Ni8AgAu (space group P2/m) | SevenNet-0 (machine-learned potential) | lowest q = 0 optical phonon frequency ν_opt (minus sign if imaginary) 18.06 cm^-1
Ar (space group P63/mmc, hexagonal), at 8 GPa | HSE06+D3 | computed minimum direct band gap 11.28 eV [measured: Ar (solid, Fm-3m) at ambient pressure: band gap = 14.3 eV (solid, not at room temperature)]